CdBiO2Cl, neutral Bi vacancy in a sheet, 20-atom cell | RPBE+D3 (remark: doubtful) | CBM depth below vacuum 5.92 eV